First-principles data

With r2SCAN, we obtain for C6H2N2TeBr2 (space group P2_1/c, monoclinic) a volumetric mass density of 3.04 g/cm³, a decomposition energy ΔE_d (compound minus competing phases) of 421 meV/atom and a crystal binding energy relative to isolated atoms of 4.77 eV atom⁻¹.
Calculations on PbZr2C MAX phase with PBEsol yield a volumetric mass density of 9.18 g/cm³ and a density of states at the Fermi energy of 0.44 per eV per atom. When it is measured, the density is 9.2 g/cm³ (M2AX (211 MAX phase), theoretical density from lattice parameters).
With r2SCAN+rVV10, we obtain for SnCdCs2Te4 (space group I-42m, tetragonal) a volumetric mass density of 5.39 g/cm³, a decomposition energy ΔE_d (compound minus competing phases) of -26 meV/atom and a crystal binding energy relative to isolated atoms of 2.87 eV atom⁻¹.
With r2SCAN, we obtain for Al6Ga2Co (space group P-62m, hexagonal) a volumetric mass density of 4.25 g/cm³, a decomposition energy ΔE_d (compound minus competing phases) of 54 meV/atom, a crystal binding energy relative to isolated atoms of 3.67 eV atom⁻¹ and a density of states at the Fermi energy of 0.26 per eV per atom.
Calculations on Al2CoFe (space group P4/mmm, tetragonal) with r2SCAN yield a volumetric mass density of 5.97 g/cm³, a decomposition energy ΔE_d (compound minus competing phases) of 44 meV/atom, a crystal binding energy relative to isolated atoms of 4.49 eV atom⁻¹ and a density of states at the Fermi energy of 0.44 per eV per atom.
With r2SCAN, we obtain for ordered AlSb0.125As0.875 (space group F-43m, cubic) a volumetric mass density of 3.78 g/cm³, a decomposition energy ΔE_d (compound minus competing phases) of 20 meV/atom and a crystal binding energy relative to isolated atoms of 3.77 eV atom⁻¹.
Calculations on Co2Ge (space group P-3m1) with r2SCAN yield a volumetric mass density of 9.19 g/cm³, a crystal binding energy relative to isolated atoms of 4.44 eV atom⁻¹ and a density of states at the Fermi energy of 0.601 per eV per atom. Experimentally, Co2Ge (hexagonal, P63/mmc) has a density of 8.91 g/cm³ (theoretical).
Calculations on Ni4Ir (space group I4/mmm) with r2SCAN yield a volumetric mass density of 12.36 g/cm³, a decomposition energy ΔE_d (compound minus competing phases) of 64 meV/atom, a crystal binding energy relative to isolated atoms of 5.09 eV atom⁻¹ and a density of states at the Fermi energy of 1.34 per eV per atom.
Calculations on Nb5Sr4O15 (space group C2/m, monoclinic) with r2SCAN yield a volumetric mass density of 5.45 g/cm³, a decomposition energy ΔE_d (compound minus competing phases) of 1 meV/atom, a crystal binding energy relative to isolated atoms of 6.54 eV atom⁻¹ and a density of states at the Fermi energy of 0.21 per eV per atom.
Calculations on Al3AgAs2Te2 (space group P-4m2, tetragonal) with r2SCAN yield a volumetric mass density of 4.64 g/cm³, a decomposition energy ΔE_d (compound minus competing phases) of 34 meV/atom and a crystal binding energy relative to isolated atoms of 3.49 eV atom⁻¹.
Calculations on orthorhombic inverse perovskite Sr3SiO with r2SCAN yield a volumetric mass density of 3.97 g/cm³, a decomposition energy ΔE_d (compound minus competing phases) of -19 meV/atom and a crystal binding energy relative to isolated atoms of 4.07 eV atom⁻¹.
Calculations on Co5Li2GeB2 (space group P4/mbm, tetragonal) with r2SCAN yield a volumetric mass density of 6.58 g/cm³, a decomposition energy ΔE_d (compound minus competing phases) of 144 meV/atom, a crystal binding energy relative to isolated atoms of 4.39 eV atom⁻¹ and a density of states at the Fermi energy of 0.34 per eV per atom.